Simulation summary

| crystal | space group | system | functional | remark | result |
|---|---|---|---|---|---|
| isolated W adatom on Ru(0001) whose top layer contains Si at a fraction of 1/4 | - | - | RPBE | not checked against measurements; the added element's arrangement is assumed | minimum activation energy for surface diffusion by hopping 0.624 eV; activation energy for adatom exchange with a surface atom 0.553 eV |
| borosilicate glass with four B for every 15 Si, containing one interstitial Al atom | - | charge +3, Fermi level at mid-gap, mean over cells' lowest sites | DD-PBE0 on r²SCAN geometries | not checked against measurements; the glass is a bond-switching model | solution energy relative to an isolated Al atom -0.60 eV |
| TaF5 on H-terminated Si(111), all top-layer Si dangling bonds capped by H | - | coverage 0.87 per nm², intact | r²SCAN+rVV10 | not checked against measurements; counts from the monomer, though the vapour can be largely dimers | E_ad (negative values indicate attraction to the surface) -0.46 eV |
| the gas-phase protolysis WH2Cp2 + HCOOH → WH2(HCOO)Cp + CpH | - | - | PW6B95-D3(BJ)//ωB97X-D3(BJ) | the same calculation in ωB97M-V missed its lab check on activation energies; the saddle lies below the separated products | ΔH‡(298 K) relative to separated reactants on the singlet surface 125.9 kJ mol⁻¹ |
| ordered In0.75Al0.25As | P-43m | point defect Ru_{In}, an ordered alloy, with the pure elements as reservoirs | HSE06 hybrid DFT | a lower state may be missing; a hybrid suits this metal reservoir poorly; not checked against measurements | ΔH_f (E_F = E_VBM + E_g/2) 1.85 eV; equilibrium charge state for a mid-gap Fermi level 1 e; defect formation energy at the valence band maximum (q = +1) 1.33 eV; defect formation energy at the valence band maximum (q = 0) 1.92 eV; defect formation energy at the valence band maximum (q = -1) 2.93 eV |
| hydroxyl-covered monoclinic HfO2(-111) with OH densities of 2.3 nm⁻² (terminal) and 2.3 nm⁻² (bridging) | - | N atom (bonded to 2 C and Si; accepting an H bond from O) of intact adsorbed SiH3(NiPr2), coverage 0.76 per nm² | PBEsol ΔSCF on r²SCAN+rVV10 geometries | its lab check passed, but had no case like this | N 1s XPS binding energy referred to the vacuum level of the surface before adsorption and calibrated to a single measured peak 403.14 eV |
| slab model of the tetragonal Hf0.5Zr0.5O2 (101) surface (P42/nmc, free-standing, 5 cation layers) | - | indexed on a 3.6 × 3.6 × 5.2 Å cell, Hf and Zr in alternate planes, with 1 × (O replaced by 2 Cl) on each face per 45 Å² cell | LDA on r²SCAN+rVV10 geometries | not checked against measurements | surface energy per unit area (mean of both faces, relative to the crystal and free HCl and H2O at 0 K) 0.64 J/m²; energy with respect to the bulk monoclinic (P21/c) phase and isolated HCl and H2O molecules at 0 K 263.7 meV per cation; energy of the parent bulk crystal relative to the bulk monoclinic (P21/c) phase 84.7 meV per cation; substitution energy per O replaced with 2 Cl, relative to the clean slab, with HCl as reactant and H2O as by-product (negative if exothermic) -2.273 eV; magnitude of the vacuum-level offset between the two faces 0.01 eV |
| wurtzite CdSe | P63mc | Y on Cd's site, in the growth that favours it most, with chemical potentials relative to the elements of -3.31 eV for Y and 0 eV for Cd | r²SCAN+rVV10 with HSE06 band edges + a hydrogenic model with r²SCAN's band mass | not checked against measurements | defect formation energy at the valence band maximum (q = 0) 1.06 eV |
| InGaZnO4 (amorphous) | - | O atom (neighbours Ga at 1.82 Å (which has 4 O), Zn at 1.90 Å (4 O), Zn at 1.92 Å (3 O); 2.51 Å from the defect) at an O vacancy holding two H (charge +1; as two H on metals; the missing O was bonded to 3 In and 1 Zn; nearest metals Zn at 1.7 Å, In at 2.3 Å, In at 2.3 Å, In at 2.5 Å and Zn at 3.0 Å) | r2SCAN meta-GGA | a learned potential made the glass; the structure isn't a minimum in HSE06; this form is never the stable one in HSE06 | ¹⁷O isotropic hyperfine coupling constant -28.9 MHz; ¹⁷O hyperfine principal value (smallest in magnitude) -18.7 MHz; principal ¹⁷O hyperfine coupling constant of intermediate magnitude -19.0 MHz; largest-magnitude principal value of the ¹⁷O hyperfine tensor -49.1 MHz |
| wurtzite AlN with La on 16.7% of the cation sites | - | (0001) film at +3% biaxial strain, one quasi-random Al40La8N48 cell | r²SCAN+rVV10 | - | volume per cation 24.60 Å³; c/a axial ratio 1.521; ⟨u⟩ 0.3911; σ_∥ (mean in-plane stress, tensile positive) 9.4 GPa |
| gas-phase dissociative ionization e⁻ + MoOCl(OtBu) → MoCl(OtBu) + O⁺ + 2 e⁻ | - | - | PBE0-D3(BJ)//ωB97X-D3(BJ) | not checked against measurements | thermochemical threshold at 0 K 20.35 eV |
| fluorinated ZnO(10-10) in the wurtzite structure, 11.9×10¹⁴ F/cm² | - | reaction ZnI* + F* + HI(g) → ZnI2* + HF(g) at a top Zn atom (originally bonded to 4 F and 1 O), 1.34 nm² cell | rev-vdW-DF2//r²SCAN+rVV10 | not checked against measurements; a state may be metastable; the surface is metastable, as it has a lower form | ΔE_rxn for the ligand-uptake step -0.56 eV |
| hexagonal La2O3 | P-3m1 | Zn on La's site, net spin 1 μB at charge -2 and 0 μB at charge -3 | r²SCAN + one-dimensional multiphonon theory with HSE06 coupling | one charge is never the lowest (negative U); the carrier changes its orbital on the way; from an extrapolated curve; other routes probably dominate; such values missed their lab check badly, and real capture can be far faster | electron capture cross-section σ_n at 300 K via direct multiphonon emission, defect charge q = -2 before capture 1.5e-21 cm² |
| corundum (Al2O3) | - | point defect Nb_{Al}, in its lowest form at each charge | HSE06 hybrid DFT | the supercell may bias an open shell's anisotropy; not checked against measurements | lowest principal elastic dipole moment at charge +1 and E_F = E_v (positive sign: defect expands the lattice) 11.3 eV; intermediate principal value of the elastic dipole tensor (positive = expansive) for charge state +1, Fermi level at the VBM 14.0 eV; largest principal value of the elastic dipole tensor in charge state +1 with the Fermi level at the VBM (positive for lattice expansion) 18.9 eV |
| amorphous In-Ga-Zn oxide (In:Ga:Zn = 2:1:1) | - | O atom (bonded to 3 In; 2.06 Å from the defect) at interstitial H (charge +1; as a hydroxyl; nearest metals Zn at 2.5 Å, In at 2.6 Å, In at 2.7 Å, In at 2.9 Å and In at 3.2 Å) | r2SCAN meta-GGA | not checked against measurements; a learned potential made the glass; without the cell's charged background, about 0.2 eV higher per unit of positive charge; with the core hole its sign may differ | initial-state O 1s core-level shift (CLS) from the mean O binding energy in the defect-free film -0.19 eV; change in the atom's initial-state O 1s binding energy on introducing the defect 0.23 eV |
| zinc-blende AlAs | F-43m | W on Al's site, charge +1, 2 unpaired electrons, no free-carrier scattering, 1e20 defects/cm³ | HSE06 (partly with r²SCAN force constants) + T-matrix and Boltzmann transport | the same calculation in r2SCAN missed its lab check on dopants that give free carriers; the defect's scattering is probably a little low; leaves out scattering by the defect's spin or reorientation | mean phonon-defect scattering rate at 0.5 THz (force-constant perturbation only) 0.0081 ns⁻¹; mean phonon-defect scattering rate at 1 THz (force-constant perturbation only) 0.14 ns⁻¹; mean phonon-defect scattering rate at 1.5 THz (force-constant perturbation only) 0.86 ns⁻¹; mean phonon-defect scattering rate at 2 THz (force-constant perturbation only) 3.2 ns⁻¹; mean phonon-defect scattering rate at 3 THz (force-constant perturbation only) 20 ns⁻¹; mean phonon-defect scattering rate at 4 THz (force-constant perturbation only) 25 ns⁻¹ |
| methylated amorphous SiO2 with 2.8 Si-CH3/nm² and 1.4 OH/nm² (model of SiOCH) | - | MoO2Cl2 adsorbed on a full inhibitor layer of butylphosphonic acid (bound by BuPO3H2 + OH* → PC4H10O3* + H2O; 0.7 per nm²), 1.45 nm² cell | transition-state theory on optB88-vdW//r²SCAN+rVV10 | not checked against measurements; one patch of a glass that a learned potential made; the slab may have a lower form; with estimated vibrations | activation energy of non-dissociative desorption at 400 °C (Arrhenius) 0.83 eV; lg(k_des/s⁻¹), molecular desorption, T = 250 °C 9.3; lg(k_des/s⁻¹), molecular desorption, T = 400 °C 11.1; lg(k_des/s⁻¹), molecular desorption, T = 550 °C 12.2 |
| amorphous In-Ga-Zn oxide (In:Ga:Zn = 3:1:2) | - | O atom (bonded to 3 Ga; 2.92 Å from the defect) at an O vacancy (charge 0; the missing O was bonded to 2 In, 1 Ga and 1 Zn; nearest metals Ga at 1.5 Å, In at 1.9 Å, Zn at 2.0 Å, In at 2.6 Å and Ga at 3.0 Å) | HSE06 on r²SCAN geometries | such values missed their lab check; a learned potential made the glass | ¹⁷O C_Q 5.97 MHz |
| gas-phase reaction TeH(OtBu) → Te + tBuOH | - | - | PBE0-D3(BJ) | not checked against measurements; spin-orbit coupling is treated only roughly | molar enthalpy of reaction, Δ_rH_m, at 298 K 45.3 kJ mol⁻¹; reaction entropy ΔS_r (298 K, 1 bar) 121 J/(mol K) |
| clean Si(001)-(2×1) with one Ga atom in the nearest equivalent top-layer site not bonded to the reaction site | - | reaction BH3(g) → BH2* + H* (dissociative adsorption) at the two atoms of one dimer (bare Si and bare Si), 2.36 nm² cell | r²SCAN+rVV10 | - | TS distance between the B and Si atoms that become bonded 1.97 angstrom; TS distance between the H and Si atoms that become bonded 1.52 angstrom; R(B-H) in the transition-state geometry, bond broken 1.91 angstrom; lower bound on the imaginary frequency of the transition state 295 1/cm |
| non-crystalline In–Ga–Zn oxide with [In]:[Ga]:[Zn] = 1:1:2 | - | Ga atom (bonded to 6 O; 3.73 Å from the defect) at an O vacancy holding one H (charge +1; as H on metal; the missing O was bonded to 1 In, 1 Ga and 2 Zn; nearest metals Zn at 1.9 Å, Zn at 1.9 Å, In at 2.3 Å, Ga at 2.9 Å and Ga at 3.6 Å) | LAK on r²SCAN geometries | such values missed their lab check; a learned potential made the glass | ⁷¹Ga NMR quadrupolar coupling parameter C_Q 14.3 MHz |
| amorphous SiOCN containing 11 atomic percent hydrogen (modeled as Si40O40N18C10H14) | - | one He atom, at one cell's bottleneck, in a ring of 9 Si, 1 C, 3 N and 5 O atoms, centred 2.14 Å from the nearest atom of the undisturbed glass, closest contact He to H 2.19 Å, at the transition state | r²SCAN+rVV10 | the glass is a bond-switching model | highest harmonic frequency of the guest (host atoms fixed) 460 1/cm; harmonic vibrational frequency of the guest's 2nd highest mode with the glass atoms frozen 140 1/cm |
| β-Si3N4(0001), surface coverage 6.0 NH2 nm⁻² and 6.0 NH nm⁻² | - | reaction N-H* + N-SiH2Cl* → (N)2SiH2* + HCl (later ligand exchange; following N-H* + SiH2Cl2 → N-SiH2Cl* + HCl; the grafted Si is bonded to one NH of the surface), 1.50 nm² cell | r²SCAN+rVV10 | this method missed its lab check on barriers; may be largely strain | activation energy 1.74 eV |
| Si2ON2 | Cmc21 | Mn on Si's site | r2SCAN meta-GGA | - | m_loc(Mn), q = -1, PAW-sphere projection 3.55 Bohr magnetons; m_loc(Mn), q = -2, PAW-sphere projection 4.32 Bohr magnetons |
| Se-doped GaN (P63mc, 2.08% of N sites substituted, 9.2×10²⁰ cm⁻³) | - | periodic array of neutral dopants, at the undoped r2SCAN lattice, no spin-orbit coupling | TASK on r²SCAN geometries | not checked against measurements | ratio of free-electron concentration to dopant concentration 1 |
| reaction of Si(OH)3(NH2) with H3PO4 in aqueous solution to form NH3 and Si(OH)3(OP(O)(OH)2) | - | undissociated molecules at 1 mol/L in pure water, no explicit solvent | r²SCAN-D4/SMD//B3LYP-D4 | checked against only a few measurements | G(products) − G(reactants) at 25 °C -38.9 kJ mol⁻¹ |
| amorphous In-Ga mixed oxide with a molar In-to-Ga ratio of 1:2 | - | In atom (bonded to 5 O and 1 H; to 5 O without the defect; 2.10 Å from the defect) at an O vacancy holding one H (charge -1; as H on metal; the missing O was bonded to 4 In; nearest metals In at 2.0 Å, In at 2.1 Å, In at 2.2 Å, In at 2.8 Å and Ga at 3.3 Å) | HSE06 on r²SCAN geometries | such values missed their lab check, which had only other elements; a learned potential made the glass; metals trap two of the electrons, and in HSE06 such forms are almost never as stable as charge +1 | quadrupole coupling constant C_Q of ¹¹⁵In -117 MHz |
| TiN | Fm-3m | in biaxial tension in (110), equal strains in the plane, free along its normal | r2SCAN meta-GGA | run without spin, though a magnetic state lies lower at the highest stress; past the first instability in r2SCAN | mean in-plane Cauchy stress at a biaxial strain of 10% 43.7 GPa; mean in-plane Cauchy stress at a biaxial strain of 12% 48.8 GPa; mean in-plane Cauchy stress at a biaxial strain of 14% 52.9 GPa; mean in-plane Cauchy stress at a biaxial strain of 16% 56.2 GPa; mean in-plane Cauchy stress at a biaxial strain of 18% 58.5 GPa; mean in-plane Cauchy stress at a biaxial strain of 20% 60.0 GPa |
| clean C54 TiSi2(001) surface | - | surface Ti atom (bonded to H and 8 Si, and to C of the adsorbate; level with the adsorbate-free surface's top heavy atom; one of 2 alike) beside intact adsorbed GaEt3, coverage 0.64 per nm² | r²SCAN ΔSCF on r²SCAN+rVV10 geometries | its lab check passed, but had no case like this; the thin slab distorts; the surface is metastable, as it has a lower form; its calibration, in a metal, may not carry over; at best metastable, as a reacted form is lower | Ti 2p3/2 core-electron binding energy (CEBE) from E_F on a scale anchored to one measured line 453.83 eV |
| reaction Ir(cyclo[CCHCHCHCH])(CO)2* → Ir(CO)2* + cyclo[CCHCHCHCH]* on Si-terminated IrSi(011) (axes b < a < c) | - | - | harmonic transition-state theory on r²SCAN+rVV10//rev-vdW-DF2 | the same calculation in rev-vdW-DF2 missed its lab check on barriers | 200 °C forward rate constant, log10(k/s⁻¹) 4.5; 300 °C forward rate constant, log10(k/s⁻¹) 6.1; 400 °C forward rate constant, log10(k/s⁻¹) 7.3; lg(k_rev/s⁻¹) at 300 °C, site-normalised, unit coverages 2.5 |
| Ga2O3 (amorphous) | - | O atom (bonded to 3 Ga; 3.87 Å from the defect) at interstitial H (charge -1; as H on metal; nearest metals Ga at 1.6 Å, Ga at 2.8 Å, Ga at 2.9 Å, Ga at 3.0 Å and Ga at 3.2 Å) | r2SCAN meta-GGA | not checked against measurements; a learned potential made the glass; usually not the lowest form at this charge; without the cell's charged background, about 0.2 eV higher per unit of positive charge; with the core hole its sign may differ | initial-state O 1s core-level shift (CLS) from the mean O binding energy in the defect-free film 0.39 eV; change in the atom's initial-state O 1s binding energy on introducing the defect 0.09 eV |
| monolayer WS2 on bilayer MoS2 in the AbA CaC AbA stacking configuration | - | sites lettered from the bottom, anions in capitals, strained to a common lattice | DFT-LDA | not checked against measurements | E_VBM − E_vac (top side) -5.472 eV; E_C − E_vac,top -4.491 eV |